First-principles data

[transition-state theory on HSE06-D3(BJ)//r²SCAN+rVV10] amorphous HfO2 with 6.7 OH per nm², reaction O-H* + TiCl4 → O-TiCl3* + HCl, 1.19 nm² cell, gas at 10 Pa (remark: r2SCAN+rVV10 missed its lab check on sticking probabilities; one patch of a glass that a learned potential made): log10 of the backward rate constant (s⁻¹) at 250 °C = 7.9, log10 of the fraction of impinging molecules that react at 250 °C = 0.0